DFT results

According to perturbation theory (r²SCAN), Ra2SiSb4 (space group I-42d) (temperature: 300, bands: hse06, carriers: electrons, doping: 19) has an optical dielectric constant (AMSET input) of 12.1.
According to perturbation theory (r²SCAN), Li3Zr3TiNi4In3Pb (space group Cm) (temperature: 300, bands: hse06, carriers: holes, doping: 19) has an optical dielectric constant (AMSET input) of 23.2.